## bare Mo(110) versus bare amorphous Al2O3, initial uptake of MoCl5 after the inhibitor (dimethylamino)trimethylsilane (100 Pa; a full layer wherever it stays), precursor at 10 Pa
transition-state theory on r²SCAN+rVV10 (no better than guessing on published processes) results
remark: this method missed its lab check on sticking probabilities; first steps on ideal surfaces, not a film's selectivity; one patch of a glass that a learned potential made; the limits are for a further step that takes 1 s or no time; this approach missed its lab check on selectivity; uptake on Mo(110) may be too high
lower limit of log10 of the uptake rate on Mo(110) over that on bare Al2O3 (250 °C): 0.0
lower limit of log10 of the uptake rate on Mo(110) over that on bare Al2O3 (400 °C): 0.0
upper limit of log10 of the uptake rate on Mo(110) over that on bare Al2O3 (250 °C): 3.7
upper limit of log10 of the uptake rate on Mo(110) over that on bare Al2O3 (400 °C): 6.9